Calculated properties

Sb2AsS2 (C2/m) (+1.5% biaxial strain in the (001) plane) was studied in HSEsol, where its calculated lowest direct band-gap energy E_dir equals 0.725 eV.
Al2LiB6 (P6/mmm) was studied in PET-OMAD-S (machine-learned potential), where its minimum optical phonon frequency ω_min at the Γ point (imaginary modes negative) equals 277.6 cm^-1.
C6H8N2O2 (P21/c) was studied in DFT (LDA) (remark: doubtful: it relaxed to a cell whose proportions differ from the given one's by over 8%), where its calculated lowest direct band-gap energy E_dir equals 2.217 eV.
Within DFT-HSE06, Y4SeO2 (R-3m) (-0.5% biaxial strain in the (11-20) plane) is found to have a calculated energy band gap of 0.00 eV.
CuPtFe (Imm2) (spins parallel) was studied in AM05, where its electronic density of states near the Fermi level (within about 0.4 eV) equals 0.639 states/eV per atom, its spin polarization near the Fermi level equals -45.62 % and its largest local magnetic moment (spin contribution) equals 2.829 Bohr magnetons.
Within DFT-PBEsol, IrRu5 (Cmmm) is found to have an electronic density of states near the Fermi level (within about 0.2 eV) of 0.980 states/eV per atom.
Within DFT-HSE06, MnMg2CaSe4 (Fmmm) is found to have a calculated energy band gap of 2.21 eV.
Within DFT-HSE06, Al2LuLaO6 (P4/mmm) (at 3 GPa) is found to have a calculated lowest direct band-gap energy E_dir of 5.236 eV and a hole effective mass (harmonic mean over directions) of 0.808 m0.
PtMn3Fe2 (P-3m1) (-3.6% biaxial strain in the (0001) plane) was studied in DFT-PBEsol (remark: doubtful), where its total energy per atom referenced to zero strain equals 50.32 meV/atom.
Within MACE-MPA-0+D3(BJ) (machine-learned potential), C2H7N3O2 (P-1) (-2.4% biaxial strain in the (010) plane) is found to have a total energy per atom referenced to zero strain of 1.327 meV/atom and an average in-plane stress (tensile positive) of -1.057 GPa.
PtRbF6 (R-3m) was studied in SevenNet-l3i5 (machine-learned potential), where its cell volume per atom equals 17.0 A^3/atom.
ZnSrC2O6 (R-3) was studied in DFT-PBEsol, where its total (electronic + ionic) dielectric constant equals 12.0.
Within DFT-PBEsol, AlYLu2O6 (R-3) (on the lattice of La2YAlO6) is found to have an electron effective mass of 0.43 m0.
CeRbS2 (R-3m) was studied in mTASK, where its net spin moment equals 0.25 μ_B/atom.
Within LAK, Pd3Ba2O5 (Cmmm) (at 15 GPa) is found to have an electronic density of states near the Fermi level (within about 0.2 eV) of 0.442 states/eV per atom.
HgPb3SSe3 (Cm) was studied in DFT (LDA) (remark: without LO-TO splitting), where its highest optical phonon frequency at Γ equals 228 cm^-1.